[PBE0-D3(BJ)] gas-phase reaction SiMe(NMe2)3 → SiHMe(NMe2)2 + MeN=CH2: magnitude of the transition state's imaginary frequency = 587 cm-1, C-H distance in the transition state (breaking bond) = 1.416 Å, Si-N distance in the transition state (breaking bond) = 2.239 Å, Si-H distance in the transition state (forming bond) = 1.666 Å
[ωB97M-V/SMD//B3LYP-D4 with 12 explicit outer waters] reaction [Au(H2O)4]³⁺ + C2H3N3 ⇌ [Au(C2H3N3)(H2O)3]³⁺ + H2O in aqueous solution, ligand, in any protonation state: 1,2,4-triazole (remark: this method missed its lab check; the method's mean absolute error on like measurements is 1.8 log units): log10 of the binding constant at 25 °C = 8.9, standard Gibbs energy of reaction at 25 °C = -50.9 kJ/mol
[ωB97X-D3(BJ)] gaseous SnCl3(NSi2H6)⁻, doublet, anion of: trichloro(disilylamido)tin: zero-point energy = 1.648 eV
[r2SCAN on r2SCAN+rVV10 geometries] amorphous Al2O3 surface with OH at an areal density of 7.2 nm⁻², N atom (bonded to 2 C, and to Al of the surface) of intact adsorbed imidazole, adsorbed at a surface density of 0.90 × 10¹⁴ per cm² (remark: one small patch, and a learned potential made the glass; the surface is metastable, as it has a lower form): Bader charge of N (ground state) = -1.42 e, Bader charge of N (with the core hole, counting its charge) = -1.24 e, adsorbate's gain of Bader electrons with the core hole (which overstates the charge transfer) = 0.10
[r2SCAN + transition-state theory] low-density a-InGaZnO4 containing one V_O, ρ = 5.53 g cm⁻³, N = 168 atoms, sample 7 (remark: a learned potential made the glass; not checked against measurements): activation energy of the defect's diffusivity (charge +2, 100 to 400 °C) = 1.61 eV, log10 of the diffusivity's Arrhenius prefactor in cm²/s (charge +2, 100 to 400 °C) = -1.4
[PBEsol + Boltzmann transport with a constant relaxation time] tetragonal Nb5P4Pd4 (No. 87), structure optimized with r2SCAN (remark: the same calculation in r2SCAN missed its lab check on Hall coefficients for a constant mean free path): ordinary weak-field Hall coefficient at 295 K (negative if electron-like) (field along a) = 0.846 ×10⁻¹⁰ m³/C, ordinary weak-field Hall coefficient at 295 K (negative if electron-like) (field along c) = 8.94 ×10⁻¹⁰ m³/C, ordinary weak-field Hall coefficient at 295 K (negative if electron-like) (averaged over directions) = 3.54 ×10⁻¹⁰ m³/C
[rev-vdW-DF2] the reaction CCHCHC(O)CHC* → CHCHC* + CCHCO* on Rh(111) (remark: not checked against measurements): reaction energy (each species adsorbed separately) = 0.11 eV
[hybrid DFT (HSE06)] Si0.75Ge0.25(001)/SiO2 interface with Si0.75Ge0.25 pseudomorphically strained to Si, Si dangling bond (backed by two Si and one Ge, a model of the Pb1 centre) with added OH near the interface, in the Si0.75Ge0.25, 1.0 Å away from interface 1 (remark: one site in one model; shallow levels aren't counted; a lower structure may be missing): stable charge across the gap of Si0.75Ge0.25 = 0.00 e
[HISS] V_O with added H near the a-HfO2/a-SiO2 interface, at a depth of 0.3 Å in amorphous HfO2 from interface 1 (remark: one site in one model; not checked against measurements): binding energy (positive if bound) relative to a free H atom (charge +1 before and after) = 4.13 eV, binding energy (positive if bound) relative to a free H atom (charge 0 before and after) = 1.72 eV
[B2GP-PLYP-D3(BJ)//ωB97X-D3(BJ)] gas-phase ion-pair formation e⁻ + Ti(OtBu)3 → Ti(OtBu)2⁺ + OtBu⁻ + e⁻ (remark: not checked against measurements): thermochemical threshold energy at 0 K = 9.06 eV
[HSE06 ΔSCF on r2SCAN+rVV10 geometries] β-Si3N4(0001) with 6.0 NH2 and 6.0 NH per nm², C atom (in C8H8O2Ru; bonded to O and Ru; one of 2 alike) of the adsorbed product of the step Ru(chd)(CO)3 → Ru(chd)(CO)2* + CO (chd = 1,3-cyclohexadiene), coverage 0.67 per nm² (remark: its lab check passed, but had no case like this; the product may have lower forms): core-level C 1s binding energy (from the vacuum level of the adsorbate-free surface, calibrated to one measured line) = 291.01 eV
[ωB97M-V//ωB97X-D3(BJ)] MoCl(OH)⁻ + Cl dissociation channel of isolated MoCl2(OH)⁻ (remark: not checked against measurements): dissociation energy at 0 K = 4.57 eV